First-principles data

Task: estimate the r2SCAN+rVV10//rev-vdW-DF2 result for the reaction CHOH* → HCO* + H* on Si-terminated NbSi2(10-12) (remark: not checked against measurements; the surface itself rearranges).
Answer: reaction energy at infinite separation of the adsorbed species -0.77 eV

Q: What does DFT-LDA give for an anatase TiO2 supercell of 24 formula units with 2 Ti replaced by Al and 1 O vacancy (lowest arrangement found, stress-free, space group P2/m, the ideal anatase cell's axes a ≤ b, single domain at 0 K and fixed strain) (remark: the same calculation in r2SCAN+rVV10 missed its lab check)?
A: The mean static dielectric constant ε_0 is 36.9, the a-axis static dielectric constant is 39.4, the static relative permittivity along the b axis is 47.7 and the static permittivity parallel to the c axis is 23.7.

Task: estimate the DD-RSH-CAM result for Au on B's site in h-BN (P63/mmc) (remark: spin-orbit coupling matters here, and is left out; less sure for a partly filled d or f shell).
Answer: (+1/0) charge transition level above the VBM 1.23 eV, donor ionization energy (+1/0) 5.50 eV, acceptor ionization energy (0/−1) 3.67 eV, (0/−1) charge transition level below the CBM 3.06 eV, (−1/−2) charge transition level above the VBM 4.39 eV and (−1/−2) charge transition level below the CBM 2.34 eV

Q: What does binary-encounter-Bethe (BEB) theory on Hartree-Fock orbitals with an ωB97M-V threshold give for gaseous SiMe(OEt)3 (name: triethoxy(methyl)silane) (remark: not checked against measurements)?
A: The total electron-impact ionization cross section Q_ion(10 eV) is 0.00580 Å², the total electron-impact ionization cross section Q_ion(12 eV) is 0.220 Å², the total electron-impact ionization cross section Q_ion(15 eV) is 1.68 Å², the total electron-impact ionization cross section Q_ion(20 eV) is 6.76 Å², the total electron-impact ionization cross section Q_ion(30 eV) is 15.2 Å² and the total electron-impact ionization cross section Q_ion(50 eV) is 22.9 Å².

Q: What does harmonic transition-state theory on RPBE//rev-vdW-DF2 give for the dissociation of adsorbed RuCl4 into adsorbed RuCl3 and Cl on Ru(0001) (remark: it probably has a faster way to split; further bonds break past the saddle)?
A: The log10 of the rate constant of the forward reaction in s⁻¹ at 200 °C is 10.2, the log10 of the rate constant of the forward reaction in s⁻¹ at 300 °C is 10.7, the log10 of the rate constant of the forward reaction in s⁻¹ at 400 °C is 11.1, the log10 k_b (s⁻¹ per site, unit coverages) at 300 °C is 8.5 and the log10 of the reaction probability per incident gas molecule at 300 °C is 0.0.

Q: What does r2SCAN meta-GGA give for P at the grain boundary of a Σ13 (510)[001] symmetric tilt bicrystal of bcc Mo (1.32 solute atoms per nm²) (remark: this method missed its lab check)?
A: The solute segregation energy from its most stable site in bulk Mo to the most favourable segregation site (negative for exothermic segregation) is -2.47 eV.

Task: estimate the r2SCAN meta-GGA result for sulfur impurity at the CSL Σ3 (112)[1-10] symmetric tilt boundary in face-centred cubic iridium (one solute atom per 0.72 nm²) (remark: not checked against measurements).
Answer: segregation energy to the free surface, referenced to a substitutional solute in bulk Ir, most favourable site on either fracture surface (negative favours segregation) -5.10 eV

Task: estimate the LDA on PBEsol geometries result for randomly placed interstitial O atoms in cubic NiSi2 (nickel disilicide) (Fm-3m) (12.1 per 100 lattice sites) (remark: many defects may have changed form on relaxing; not fully relaxed).
Answer: N(E_F) 0.26 states/(eV atom)

Task: estimate the HSE06-D3(BJ)//r2SCAN+rVV10 with a ωB97M-V cluster correction result for the etch step (*O)3SiF + MeOH(g) → (*O)2SiF(OCH3) + *OH (MeOH breaking the Si-O back bond) on α-cristobalite SiO2(101) with 4.9 single silanols per nm² (1.63 nm² cell) (remark: not checked against measurements).
Answer: reactant adsorption energy (negative if bound) -0.71 eV and product energy relative to the separated reactants 0.48 eV

Q: What does HSE06 hybrid DFT give for the H_i–O_i center in bixbyite diindium trioxide (Ia-3) (charge 0, spin 1/2, about C1 symmetry, nucleus: O with 4 In at 2.12 to 2.26 Å and 1 O at 2.42 Å, 2.42 Å from the atom with the most spin) (remark: this charge is never the stable one)?
A: The atomic p spin population ρ_p (PAW sphere) is 0.097 electrons.

Task: estimate the ωB97M-V/C-PCM//B3LYP-D4 result for H3PO4-mediated Si–O bond cleavage of Si(OH)F2-OH in water (3 further explicit waters, etchant at 1 mol/L, associative path) (remark: this method missed its lab check; the change with temperature is unreliable).
Answer: log10 of the per-bond transition state theory rate in s⁻¹ at 80 °C in 1 M etchant 6.6 and log10 of the per-bond transition state theory rate in s⁻¹ at 160 °C in 1 M etchant 5.9

Q: What does PBE0-D3(BJ) give for the gas-phase reaction Pt(CH3)3Cp → Pt(CH3)2 + cyclo[CH(CH3)CHCHCHCH] (remark: the same calculation in ωB97M-V missed its lab check on main-group barriers)?
A: The enthalpy barrier at 298 K for one step is 192.0 kJ/mol and the activation entropy of an individual reaction step at 298 K and 1 bar is -20 J/(mol K).

Q: What does HSE06 hybrid DFT give for interstitial O in a non-crystalline In-Ga-Zn mixed oxide (In:Ga:Zn = 2:3:1 by moles of metal) (at a site where it rests at charge 0 as a peroxide ion, with O bonded to Ga at 1.97 Å, In at 2.33 Å, In at 2.58 Å, and O bonded to In at 2.29 Å, In at 2.43 Å, Fermi level at the conduction band minimum, against ½O2) (remark: a learned potential made the glass; not checked against measurements, and a related check on crystals missed; one site in one model)?
A: The formation energy in charge state 0 is 1.05 eV and the formation energy in charge state -2 is -1.47 eV.

Q: What does PBE0-D3(BJ)//ωB97X-D3(BJ) give for the gas-phase dissociation W(tBu)Cl5 → W(tBu)Cl4 + Cl (remark: not checked against measurements)?
A: The bond dissociation energy at 0 K is 1.91 eV.

Task: estimate the ωB97X-D3(BJ) result for gaseous SnOF⁺ (singlet, cation of: fluorooxotin) (remark: a ground state's spin is unsure).
Answer: ZPVE 0.118 eV

Q: What does r2SCAN + Landauer transport give for the Σ51 (551)[1-10] symmetric tilt grain boundary in CsCl-type NiAl (remark: this method missed its lab check on pure metals' clean boundaries; may depend on the cell's size)?
A: The ASR (area-specific resistance) is 0.467 fΩ m², the R̄ is 32.7 % and the Landauer G/A is 0.6993 ×10¹⁵ S/m².

Q: What does r2SCAN + T-matrix and Boltzmann transport give for Pt_C in beta-carborundum (neutral, 1e20 defects/cm³, 300 K, relaxation-time approximation) (remark: this method missed its lab check)?
A: The upper cutoff frequency for 50% of the cumulative phonon thermal conductivity is 5.5 THz and the phonon MFP at 50% thermal conductivity accumulation is 100 nm.

Q: What does HISS give for V_O in a-In-Ga-O (In:Ga = 3:1) (remark: a learned potential made the glass; not checked against measurements)?
A: The σ_sites of the minimum single-hop vacancy hopping barrier, q = +2 is 0.27 eV.

Task: estimate the r2SCAN on r2SCAN+rVV10 geometries result for a Si atom (in C3H9Si; bonded to 3 C, and to O of the surface) of the adsorbed product of the step O-H* + SiMe3(NMe2) → O-SiMe3* + HNMe2 on amorphous HfO2 with 6.7 OH per nm² (coverage 0.84 per nm²) (remark: one small patch, and a learned potential made the glass; the product may have lower forms).
Answer: ground-state q_Bader(Si) 2.90 e, Bader charge on Si in the core-hole state, including the charge of the hole 2.23 e and Bader electrons gained by the adsorbate upon core-hole creation (overestimates the charge transfer) 0.24

Task: estimate the ωB97M-V//r2SCAN+rVV10 with a CCSD(T) cluster correction result for the etch step (*Si)SiCl3 + HF(g) + H2O(g) → *SiH + H2O(g) + SiCl3F(g) (HF breaking the last Si-Si back bond, with H2O as the proton's relay) on Si(111) covered by 1 ML H (one per top Si atom) (1.15 nm² cell) (remark: r2SCAN+rVV10 missed its lab check on barriers; a higher saddle may lie on the way; the saddle covers only a later part of the step).
Answer: activation energy E_a, referenced to the adsorbed state 2.32 eV and TS energy relative to separated reactants 1.62 eV

Q: What does PBE0-D3(BJ)//ωB97X-D3(BJ) give for gaseous WF2 (name: tungsten difluoride) (remark: not checked against measurements; a ground state's spin is unsure)?
A: The ionization energy without geometry relaxation is 8.48 eV, the adiabatic ionisation energy is 8.36 eV, the EA (vertical) is 1.08 eV, the EA (adiabatic) is 1.06 eV and the vertical electron detachment energy of the anion is 1.51 eV.

Q: What does LAK on r2SCAN geometries give for an O atom (bonded to 4 Ga; 3.47 Å from the defect) at an O vacancy holding two H (charge +2; as one H on metal and a hydroxyl; the missing O was bonded to 3 Ga; nearest metals Ga at 1.8 Å, Ga at 2.4 Å, Ga at 2.8 Å, Ga at 2.9 Å and Ga at 3.1 Å) in amorphous In-Ga-Zn-O (In:Ga:Zn = 1:4:1) (remark: such values missed their lab check; a learned potential made the glass)?
A: The C_Q (e²qQ/h) of ¹⁷O is 3.06 MHz.

Q: What does PBE0-D3(BJ)//ωB97X-D3(BJ) give for the dipolar dissociation (DD) channel e⁻ + NF2Br → Br⁻ + [NF2]⁺ + e⁻ (gas phase) (remark: not checked against measurements)?
A: The thermodynamic threshold (T = 0 K) is 9.38 eV.

Task: estimate the r2SCAN meta-GGA result for an O vacancy holding one H in amorphous In-Zn oxide (In:Zn = 5:1) (charge -1, with H bonded to Zn at 1.64 Å, In at 1.91 Å, and 2.35 Å from the nearest O) (remark: a learned potential made the glass; this method's wavenumbers just missed their lab check).
Answer: highest H vibrational frequency in the harmonic approximation 1635 1/cm and Q_B(H) -0.44 e